First-principles data

detailed balance with unit sticking on optB88-vdW//rev-vdW-DF2 run on Al(C2H5)F2* on Al-terminated D0₂₃ (tI16) ZrAl3(110) (remark: the same calculation in rev-vdW-DF2 missed its lab check on binding energies) finished: log10 of the desorption rate constant in s⁻¹ at 200 °C = -3.8, log10 of the desorption rate constant in s⁻¹ at 300 °C = 0.0, log10 of the desorption rate constant in s⁻¹ at 400 °C = 2.6
detailed balance with unit sticking on r2SCAN+rVV10//rev-vdW-DF2 run on Al(CH3CH(CH2)CH3)2(iPr-amd) adsorbed on Al-terminated NiAl(100), iPr-amd: N,N'-diisopropylacetamidinate (remark: the same calculation in rev-vdW-DF2 missed its lab check on binding energies) finished: log10 of the desorption rate constant in s⁻¹ at 200 °C = -1.6, log10 of the desorption rate constant in s⁻¹ at 300 °C = 2.6, log10 of the desorption rate constant in s⁻¹ at 400 °C = 5.5